When the etch step (*Ge)2(*GeH)GeBr + HBr(g) → (*Ge)2GeBr2 + *GeH2 (HBr breaking the Ge-Ge dimer bond) on Ge(100)-(2×1), with one H on each dimer atom (1.28 nm² cell) is calculated with r2SCAN+rVV10 (remark: its k-points omit Γ, so the gap may be too wide), the slab HOMO energy vs. vacuum before the reaction step is -5.21 eV and the slab conduction band minimum (CBM) including surface states, relative to vacuum, before reaction is -3.82 eV.

We ran r2SCAN+rVV10 on the etch step (*O)SiF3 + CHF3(g) → *OCHF2 + SiF4(g) (CHF3 breaking the last Si-O back bond; once the site has reacted with 2 HF) on amorphous SiO₂ surface bearing 4.1 OH per square nanometer (Si site, reactant r(Si-F) = 1.56, 1.57, 1.57 Å and r(Si-O) = 1.60 Å, rupture of the 1.60 Å bond, A_cell = 1.45 nm²) (remark: one patch of a glass that a learned potential made; one site of one small amorphous model; the surface is metastable, as it has a lower form) and found that its slab HOMO energy vs. vacuum before the reaction step is -8.19 eV, its slab conduction band minimum (CBM) including surface states, relative to vacuum, before reaction is -1.76 eV, its highest occupied eigenvalue of the reacted slab, referenced to the vacuum level, with no gas-phase products present is -8.08 eV and its vacuum-aligned lowest unoccupied level of the product slab, free of gaseous products is -1.82 eV.